DFT results

* spinel AgIn5S8, temperature: 300, grain: 50, mass of: Ag, mass: 23.0: Boltzmann equation in r²SCAN+rVV10, with Ag's mass set to 23 share of the lattice thermal conductivity that is tunnelling between modes at 300 K by the Boltzmann equation in r2SCAN, with one element's mass changed 7.80 %, share of the heat-carrying phonons' scattering that is by four-phonon collisions at 300 K by the Boltzmann equation in r2SCAN, with one element's mass changed 12.5 %, free path beyond which half of the heat is carried at 300 K by the Boltzmann equation in r2SCAN, with one element's mass changed 93.1 nm, lattice thermal conductivity along a at 300 K by the Boltzmann equation in r2SCAN, with one element's mass changed 3.44 W/(m K), lattice thermal conductivity along b at 300 K by the Boltzmann equation in r2SCAN, with one element's mass changed 3.44 W/(m K), lattice thermal conductivity along c at 300 K by the Boltzmann equation in r2SCAN, with one element's mass changed 3.44 W/(m K)
* rhombohedral CdAlBiTe (space group R3m, No. 160), temperature: 300, mass of: Bi, mass: 75.0: Boltzmann equation in r²SCAN+rVV10, with Bi's mass set to 75 share of the lattice thermal conductivity that is tunnelling between modes at 300 K by the Boltzmann equation in r2SCAN, with one element's mass changed 1.00 %, share of the heat-carrying phonons' scattering that is by four-phonon collisions at 300 K by the Boltzmann equation in r2SCAN, with one element's mass changed 23.0 %, free path beyond which half of the heat is carried at 300 K by the Boltzmann equation in r2SCAN, with one element's mass changed 51.3 nm, lattice thermal conductivity along a at 300 K by the Boltzmann equation in r2SCAN, with one element's mass changed 6.60 W/(m K), lattice thermal conductivity along b at 300 K by the Boltzmann equation in r2SCAN, with one element's mass changed 6.60 W/(m K), lattice thermal conductivity along c at 300 K by the Boltzmann equation in r2SCAN, with one element's mass changed 5.42 W/(m K)
* rhombohedral Sc3GaS6 (space group R3, No. 146), temperature: 300, mass of: Ga, mass: 114.8: Boltzmann equation in r²SCAN, with Ga's mass set to 114.8 share of the lattice thermal conductivity that is tunnelling between modes at 300 K by the Boltzmann equation in r2SCAN, with one element's mass changed 32.95 %, share of the heat-carrying phonons' scattering that is by four-phonon collisions at 300 K by the Boltzmann equation in r2SCAN, with one element's mass changed 17.8 %, free path beyond which half of the heat is carried at 300 K by the Boltzmann equation in r2SCAN, with one element's mass changed 12.6 nm, lattice thermal conductivity along a at 300 K by the Boltzmann equation in r2SCAN, with one element's mass changed 1.17 W/(m K), lattice thermal conductivity along b at 300 K by the Boltzmann equation in r2SCAN, with one element's mass changed 1.17 W/(m K), lattice thermal conductivity along c at 300 K by the Boltzmann equation in r2SCAN, with one element's mass changed 1.28 W/(m K)
* orthorhombic ZnSiAsP (space group I212121, No. 24), temperature: 300, mass of: As, mass: 31.0: Boltzmann equation in r²SCAN, with As's mass set to 31 share of the lattice thermal conductivity that is tunnelling between modes at 300 K by the Boltzmann equation in r2SCAN, with one element's mass changed 0.47 %, share of the heat-carrying phonons' scattering that is by four-phonon collisions at 300 K by the Boltzmann equation in r2SCAN, with one element's mass changed 6.4 %, free path beyond which half of the heat is carried at 300 K by the Boltzmann equation in r2SCAN, with one element's mass changed 504.3 nm, lattice thermal conductivity along a at 300 K by the Boltzmann equation in r2SCAN, with one element's mass changed 22.23 W/(m K), lattice thermal conductivity along b at 300 K by the Boltzmann equation in r2SCAN, with one element's mass changed 22.20 W/(m K), lattice thermal conductivity along c at 300 K by the Boltzmann equation in r2SCAN, with one element's mass changed 23.81 W/(m K)
* tetragonal HgCd4S5 (space group I-4m2, No. 119), temperature: 300, mass of: Hg, mass: 112.4: Boltzmann equation in r²SCAN, with Hg's mass set to 112.4 share of the lattice thermal conductivity that is tunnelling between modes at 300 K by the Boltzmann equation in r2SCAN, with one element's mass changed 6.08 %, share of the heat-carrying phonons' scattering that is by four-phonon collisions at 300 K by the Boltzmann equation in r2SCAN, with one element's mass changed 39.8 %, free path beyond which half of the heat is carried at 300 K by the Boltzmann equation in r2SCAN, with one element's mass changed 21.3 nm, lattice thermal conductivity along a at 300 K by the Boltzmann equation in r2SCAN, with one element's mass changed 3.40 W/(m K), lattice thermal conductivity along b at 300 K by the Boltzmann equation in r2SCAN, with one element's mass changed 3.40 W/(m K), lattice thermal conductivity along c at 300 K by the Boltzmann equation in r2SCAN, with one element's mass changed 2.49 W/(m K)
* monoclinic Ca2Zr3O8 (space group C2/m, No. 12), temperature: 300, mass of: Ca, mass: 160.0: Boltzmann equation in r²SCAN, with Ca's mass set to 160 share of the lattice thermal conductivity that is tunnelling between modes at 300 K by the Boltzmann equation in r2SCAN, with one element's mass changed 5.88 %, share of the heat-carrying phonons' scattering that is by four-phonon collisions at 300 K by the Boltzmann equation in r2SCAN, with one element's mass changed 4.7 %, free path beyond which half of the heat is carried at 300 K by the Boltzmann equation in r2SCAN, with one element's mass changed 46.5 nm, lattice thermal conductivity along a at 300 K by the Boltzmann equation in r2SCAN, with one element's mass changed 4.79 W/(m K), lattice thermal conductivity along b at 300 K by the Boltzmann equation in r2SCAN, with one element's mass changed 5.32 W/(m K), lattice thermal conductivity along c at 300 K by the Boltzmann equation in r2SCAN, with one element's mass changed 6.28 W/(m K)
* AgZnGaTe3 (space group Cm), temperature: 300, mass of: Ag, mass: 63.5: Boltzmann equation in r²SCAN, with Ag's mass set to 63.5 share of the lattice thermal conductivity that is tunnelling between modes at 300 K by the Boltzmann equation in r2SCAN, with one element's mass changed 1.49 %, share of the heat-carrying phonons' scattering that is by four-phonon collisions at 300 K by the Boltzmann equation in r2SCAN, with one element's mass changed 22.6 %, free path beyond which half of the heat is carried at 300 K by the Boltzmann equation in r2SCAN, with one element's mass changed 79.9 nm, lattice thermal conductivity along a at 300 K by the Boltzmann equation in r2SCAN, with one element's mass changed 3.80 W/(m K), lattice thermal conductivity along b at 300 K by the Boltzmann equation in r2SCAN, with one element's mass changed 4.48 W/(m K), lattice thermal conductivity along c at 300 K by the Boltzmann equation in r2SCAN, with one element's mass changed 3.58 W/(m K)
* ilmenite-type LiAsO3 (space group R-3), temperature: 300, mass of: Li, mass: 65.4: Boltzmann equation in r²SCAN, with Li's mass set to 65.4 share of the lattice thermal conductivity that is tunnelling between modes at 300 K by the Boltzmann equation in r2SCAN, with one element's mass changed 3.54 %, share of the heat-carrying phonons' scattering that is by four-phonon collisions at 300 K by the Boltzmann equation in r2SCAN, with one element's mass changed 13.3 %, free path beyond which half of the heat is carried at 300 K by the Boltzmann equation in r2SCAN, with one element's mass changed 23.2 nm, lattice thermal conductivity along a at 300 K by the Boltzmann equation in r2SCAN, with one element's mass changed 10.39 W/(m K), lattice thermal conductivity along b at 300 K by the Boltzmann equation in r2SCAN, with one element's mass changed 10.39 W/(m K), lattice thermal conductivity along c at 300 K by the Boltzmann equation in r2SCAN, with one element's mass changed 3.06 W/(m K)